DFT results

Within HSE, Al2Ba3MoO9 (space group #164) is found to have a min. optical phonon freq. at Γ (imag. as negative) of 43.85 1/cm.

Within PET-MAD-S 1.6 (machine-learned potential), Ir3Mg2Zn3 (space group #38) (remark: without LO-TO splitting) is found to have a highest phonon wavenumber at q = 0 (without LO–TO splitting) of 363 1/cm.

PbSn5Te6 (space group #12) was studied in MACE-MPA-0 (machine-learned potential), where its formation enthalpy equals -0.3 eV atom⁻¹.

S3Se5Sn3Ti (space group #156) was studied in rVV10 (remark: without LO-TO splitting), where its highest phonon wavenumber at q = 0 (without LO–TO splitting) equals 305 1/cm.

FeOSc3 (space group #221) ((111) biaxial strain, ε = -1%) was studied in r2SCAN+rVV10, where its calculated electronic band gap equals 0.0 eV.

Nb2TaMo (space group Fm-3m) was studied in optB88-vdW, where its average DOS within approximately ±0.2 eV of the Fermi level equals 1.102 states/eV per atom and its average electron speed at the Fermi level equals 5.786 10⁵ m/s.

Within optB88-vdW, Sc4ZnZr (space group #123) is found to have a calculated electronic band gap of 0.0 eV.

HfRuTi2 (space group #123) was studied in GGA-PBEsol, where its formation enthalpy equals -0.3 eV atom⁻¹.

ordered Cd0.2Hg0.8Se0.2Te0.8 (space group #160) ((11-20) biaxial strain, ε = +3%) was studied in SevenNet-l3i5 (machine-learned potential), where its energy relative to the unstrained structure equals 11.28 meV atom⁻¹ and its average in-plane stress (σxx + σyy)/2 (tensile > 0) equals 1.675 GPa.

Within GGA-PBEsol, BiO4P (space group #63) is found to have an elastic Debye temperature θD of 328.0 K.

BaBrTe (space group #71) was studied in HSE, where its calculated electronic band gap equals 1.1 eV.

Within HISS, CuIn2O4 (space group #130) (remark: not the ground state) is found to have a magnetic moment of 0.1 μB per atom.

AuPY (space group #187) was studied in HISS, where its C13 equals 65.19 GPa, its C33 equals 146.4 GPa, its C44 equals 60.35 GPa, its Poisson's ratio (Hill) equals 0.306, its aggregate compressional wave velocity VP equals 4.554 km/s and its transverse wave speed cT in a polycrystalline solid equals 2.406 km/s.

AgK2Sb (space group #63) (under uniaxial strain of -1.5% in the [100] direction) was studied in LDA, where its energy relative to the unstrained structure equals 0.959 meV atom⁻¹ and its axial stress under uniaxial loading (tensile positive) equals -0.646 GPa.

AlAsGa2Sb2 (space group #156) (under uniaxial strain of +2.25% in the [0001] direction) was studied in BEEF-vdW, where its mean atomic volume equals 29 Å³/atom.

As4BeCdGe2 (space group #82) (under uniaxial strain of -2% in the [001] direction) was studied in HSE (remark: without LO-TO splitting), where its highest phonon wavenumber at q = 0 (without LO–TO splitting) equals 481 1/cm.

Ba3Hf2O7 (space group I4/mmm) (+1.5% biaxial strain in the (100) plane) was studied in B3PW91, where its calculated electronic band gap equals 5.4 eV.

Within PET-OMat-S (machine-learned potential), GeNbNi (space group #189) is found to have a formation enthalpy of -0.4 eV atom⁻¹.

B2CaCo2N (space group #139) was studied in WC, where its average DOS within approximately ±0.4 eV of the Fermi level equals 0.683 states/eV per atom, its electron spin polarization in an energy window around EF equals -21.65 % and its largest local spin magnetic moment μ_spin equals 0.235 μB.

Within LDA, O4TiV (space group #30) (remark: doubtful: it includes the strain energy of another functional's geometry) is found to have a formation enthalpy of -3.1 eV atom⁻¹.

Within HSE, HfAl2 (space group P6/mmm) is found to have a mean atomic volume of 18 Å³/atom.

Ba2GaAl (space group R3m) was studied in HSE, where its Voigt–Reuss–Hill shear modulus equals 10.45 GPa, its Hill Young's modulus EH equals 26.51 GPa, its C11 equals 61.23 GPa, its C12 equals 8.66 GPa, its C13 equals 2.50 GPa and its C33 equals 32.02 GPa.

Within r²SCAN, SiSn (space group P-6m2) (+0.8% biaxial strain in the (0001) plane) is found to have a mean atomic volume of 27 Å³/atom.

Hf2N4TaZr (space group #10) (constrained to the ZrTi2TaN4 lattice) was studied in r²SCAN, where its calculated electronic band gap equals 0.0 eV.